First-principles data

| Crystal | Symmetry | Case | Method | Remark | Result |
|---|---|---|---|---|---|
| SrSiO3 | Pm-3m | Ir substituting for Si, 1 in 8 | r2SCAN | - | total spin magnetic moment of the cell 1 μ_B |
| YAl | Pm-3m | (110) surface, 10.1 Å film | HSE06 | doubtful: it includes the strain energy of another functional's geometry | surface energy γ 1.15 J m⁻² |
| Ru₅WSc₄ | P4/mmm, no. 123 | neutral tungsten on the ruthenium site (site 1 of 3), 40 atoms per supercell | r2SCAN | - | density of electronic states g(E) within roughly 0.4 eV on either side of the Fermi level 0.641 states/eV per atom |
| GaPtCoTi (1 0 0) surface | I-4m2, no. 119 | 9.6 Å slab | SCAN+rVV10 | doubtful: it includes the strain energy of another functional's geometry | surface energy γ 2.74 J m⁻² |
| AlFeLa₂O₆ | R-3, no. 148 | - | DD-r2SCANH | not the ground state | calculated largest spacing between adjacent energy levels near the Fermi level 4.044 eV; calculated E_LUMO − E_HOMO 4.044 eV; largest atomic spin magnetic moment 4.175 μ_B |
| Zr2Fe3Si | P63/mmc | - | r2SCAN+rVV10 | - | density of electronic states g(E) within roughly 0.4 eV on either side of the Fermi level 0.465 states/eV per atom; near-E_F spin polarization 4.25 %; largest atomic spin magnetic moment 2.232 μ_B |
| AlPd₂ | - | film with its surfaces parallel to the (001) planes, ~15 Å thick, outermost Pd replaced by Ag | vdW-DF3-opt1 | doubtful | density of electronic states g(E) within roughly 0.2 eV on either side of the Fermi level 0.364 states/eV per atom |
| BiNiLaBaO₆ | Cm, no. 8 | - | HSE06 | - | calculated largest spacing between adjacent energy levels near the Fermi level 0.426 eV; calculated E_LUMO − E_HOMO 0.426 eV |